DFT results

## bare W(110) vs. amorphous Si3N4, NH2 and NH densities 4.3 and 4.3 nm⁻², initial uptake of tetraisopropoxohafnium after the inhibitor bis(dimethylamino)dimethylsilane (100 Pa; a layer with a one-molecule gap in each cell wherever it stays), precursor at 10 Pa
transition-state theory on rev-vdW-DF2//r2SCAN+rVV10 (no better than guessing on published processes) results
remark: this method missed its lab check on sticking probabilities; first steps on ideal surfaces, not a film's selectivity; one patch of a glass that a learned potential made; the slab has a lower form; this approach missed its lab check on selectivity; uptake on W(110) may be too high
log10 of the uptake rate on W(110) over that on Si3N4 (150 °C): 0.1
log10 of the uptake rate on W(110) over that on Si3N4 (250 °C): 1.6